Computed values

Q: What does ωB97M-V//ωB97X-D3(BJ) give for the gas-phase dissociation TaCl3I⁺ → TaCl3 + I⁺ (remark: not checked against measurements; includes a large, rough spin-orbit shift; a ground state's spin is unsure; spin-contaminated)?
A: The D(0 K) is 5.91 eV.

Task: estimate the ωB97M-V//ωB97X-D3(BJ) result for the gas-phase dissociation MoCl4(PMe3)2⁺ → MoCl4(PMe3)⁺ + PMe3 (remark: not checked against measurements).
Answer: D(0 K) 2.11 eV

Task: estimate the ωB97M-V//ωB97X-D3(BJ) result for the gas-phase dissociation PH2(NEt2)⁺ → PH2 + NEt2⁺ (rearranged) (remark: not checked against measurements).
Answer: D(0 K) 0.23 eV

Task: estimate the ωB97M-V//ωB97X-D3(BJ) result for the unimolecular decomposition CH2SH⁻ → H + H2CS⁻ in vacuum (parent molecule: sulfanylmethyl radical) (remark: not checked against measurements).
Answer: D(0 K) 1.90 eV

Q: What does ωB97M-V//ωB97X-D3(BJ) give for Cl⁻ formation from gas-phase RuClBr⁻ by neutral loss of RuBr (remark: not checked against measurements)?
A: The D(0 K) is 2.96 eV.

Q: What does ωB97M-V//ωB97X-D3(BJ) give for the unimolecular decomposition TeO(OH)2⁻ → O + Te(OH)2⁻ in vacuum (remark: not checked against measurements)?
A: The D(0 K) is 4.21 eV.

Q: What does ωB97M-V//ωB97X-D3(BJ) give for the gas-phase dissociation GeCl(OMe)⁺ → GeCl⁺ + OCH3 (remark: not checked against measurements)?
A: The D(0 K) is 1.49 eV.

Q: What does ωB97M-V//ωB97X-D3(BJ) give for the gas-phase dissociation Mo(NtBu)(NH2)2⁻ → Mo(NH2)2⁻ + NtBu (remark: not checked against measurements)?
A: The D(0 K) is 4.68 eV.

Q: What does ωB97M-V//ωB97X-D3(BJ) give for the gas-phase dissociation B(O)Me⁺ → BO⁺ + CH3 (remark: not checked against measurements)?
A: The D(0 K) is 6.00 eV.

Task: estimate the ωB97M-V//ωB97X-D3(BJ) result for the dissociation of gaseous CH2SiH3⁻ into SiH3 and CH2⁻ (parent molecule: silylmethyl radical) (remark: not checked against measurements).
Answer: D(0 K) 4.59 eV

Q: What does ωB97M-V//ωB97X-D3(BJ) give for the unimolecular decomposition SOF3⁻ → F + SOF2⁻ in vacuum (remark: not checked against measurements)?
A: The D(0 K) is 4.15 eV.

Task: estimate the ωB97M-V//ωB97X-D3(BJ) result for the gas-phase dissociation W(CO)(PH3)⁺ → W(PH3)⁺ + CO (remark: not checked against measurements).
Answer: D(0 K) 1.51 eV

Q: What does ωB97M-V//ωB97X-D3(BJ) give for the gas-phase fragmentation of the rearranged Ta(SiH3)Cl4⁺ cation to Cl⁺ and neutral Ta(SiH3)Cl3 (remark: not checked against measurements)?
A: The D(0 K) is 8.91 eV.

Task: estimate the ωB97M-V//ωB97X-D3(BJ) result for the gas-phase dissociation Zr(NH2)3⁺ → Zr(NH2)2⁺ + NH2 (remark: not checked against measurements).
Answer: D(0 K) 4.74 eV

Q: What does ωB97M-V//ωB97X-D3(BJ) give for the gas-phase dissociation SnMe3(Me-amd)⁻ (rearranged) → SnMe3 + Me-amd⁻ (Me-amd: N,N'-dimethylacetamidinato) (remark: not checked against measurements; the ion is at best metastable)?
A: The D(0 K) is 1.04 eV.

Q: What does ωB97M-V//ωB97X-D3(BJ) give for the gas-phase dissociation BaMe⁻ → Ba + CH3⁻ (remark: not checked against measurements)?
A: The D(0 K) is 2.45 eV.

Task: estimate the ωB97M-V//ωB97X-D3(BJ) result for F⁻ formation from gas-phase GeFBr2⁻ by neutral loss of GeBr2 (remark: not checked against measurements).
Answer: D(0 K) 3.76 eV

Q: What does ωB97M-V//ωB97X-D3(BJ) give for the gas-phase dissociation TaO(OMe)3⁻ → TaO(OMe)2⁻ + OCH3 (remark: not checked against measurements; the ion is at best metastable)?
A: The D(0 K) is 3.65 eV.

Q: What does ωB97M-V//ωB97X-D3(BJ) give for the gas-phase dissociation BF2Br⁻ → BFBr + F⁻ (remark: not checked against measurements; the ion is at best metastable)?
A: The D(0 K) is 3.86 eV.

Task: estimate the ωB97M-V//ωB97X-D3(BJ) result for the gas-phase dissociation P(vinyl)⁺ (rearranged) → P⁺ + C2H3 (remark: not checked against measurements).
Answer: D(0 K) 5.30 eV

Task: estimate the ωB97M-V//ωB97X-D3(BJ) result for the gas-phase fragmentation [Co(OH)]⁺ → Co⁺ + OH (remark: not checked against measurements).
Answer: D(0 K) 2.97 eV

Q: What does ωB97M-V//ωB97X-D3(BJ) give for F loss from SiF3Br⁺ to give SiF2Br⁺ in the gas phase (remark: not checked against measurements)?
A: The D(0 K) is 3.66 eV.

Task: estimate the ωB97M-V//ωB97X-D3(BJ) result for Cl⁻ formation from gas-phase TiCl3(NC4H8)⁻ by neutral loss of TiCl2(NC4H8) (ligand: pyrrolidino) (remark: not checked against measurements).
Answer: D(0 K) 2.69 eV

Task: estimate the ωB97M-V//ωB97X-D3(BJ) result for the fragmentation pathway [HNSi]⁺ → NH + [Si]⁺ (gas phase) (parent molecule: iminosilylene) (remark: not checked against measurements).
Answer: D(0 K) 4.46 eV

Q: What does ωB97M-V//ωB97X-D3(BJ) give for the gas-phase dissociation n-C3F7I⁻ → CF2ICF2⁻ (as loosely held pieces) + CF3 (parent molecule: heptafluoro-1-iodopropane) (remark: not checked against measurements)?
A: The D(0 K) is 2.21 eV.

Task: estimate the ωB97M-V//ωB97X-D3(BJ) result for loss of OH from gas-phase Ba(OH)2⁺ to form Ba(OH)⁺ (remark: not checked against measurements).
Answer: D(0 K) 0.87 eV

Task: estimate the ωB97M-V//ωB97X-D3(BJ) result for the unimolecular decomposition AlF2Cl⁻ → F + AlFCl⁻ in vacuum (remark: not checked against measurements).
Answer: D(0 K) 5.33 eV

Q: What does ωB97M-V//ωB97X-D3(BJ) give for the gas-phase dissociation InH2(iPr)⁺ → InH2⁺ + iPr (remark: not checked against measurements)?
A: The D(0 K) is 1.17 eV.

Task: estimate the ωB97M-V//ωB97X-D3(BJ) result for the gas-phase dissociation 4-NCC6H4NH2⁺ → C6H6N (SMILES Nc1cc[c]cc1) + CN⁺ (parent molecule: 4-aminobenzonitrile) (remark: not checked against measurements).
Answer: D(0 K) 11.92 eV

Task: estimate the ωB97M-V//ωB97X-D3(BJ) result for the reaction IrF3(OH)⁺(g) → IrF3(g) + OH⁺(g) (remark: not checked against measurements; a ground state's spin is unsure).
Answer: D(0 K) 4.84 eV

Q: What does ωB97M-V//ωB97X-D3(BJ) give for the fragmentation pathway [NbO(NH2)2]⁺ → Nb(NH2)2 + [O]⁺ (gas phase) (remark: not checked against measurements)?
A: The D(0 K) is 14.48 eV.

Q: What does ωB97M-V//ωB97X-D3(BJ) give for the gas-phase dissociation MoCp2(NH2)⁻ → MoCp(NH2)⁻ + Cp (remark: not checked against measurements)?
A: The D(0 K) is 3.68 eV.